CsPbTmBr6 (P312) was studied in r2SCAN+rVV10 (remark: 4f levels left out), where its convex hull distance ΔE_hull equals 47 meV atom⁻¹, its volumetric mass density equals 4.43 g/cm3 and its formation energy with SOC equals -1.715 eV/atom.
Within r2SCAN+rVV10, Na3PaV2Te6 (C2/m) is found to have a VB effective density of states at 300 K of 6.6e+20 cm⁻³, a valence-band separation E_v1 − E_v2 within the VBM spin channel of 0.00 eV and an energy offset to the valence-band maximum of the other spin channel of 0.49 eV.
Within r2SCAN+rVV10, triclinic Sn₃(P₂O₇)₂ (P1̄) is found to have a conduction-band effective mass of 2.00 m_0.
Within DFT-HSE06, monoclinic MnCrCl₆ (C2) is found to have a calculated smallest valence-to-conduction band separation at the same k-point of 1.64 eV.